DFT results

compound, symmetry, method, result
Cm(NO3)(OH)2, P21, r²SCAN+rVV10, mean Bader charge (Cm) 2.22 e; mean Bader charge (N) 0.91 e; mean Bader charge (H) 0.60 e; mean Bader charge (O) -0.87 e
monoclinic K4P2S6, P2_1/c, r²SCAN+rVV10, mean Bader charge (K) 0.83 e; mean Bader charge (P) 1.34 e; mean Bader charge (S) -1.00 e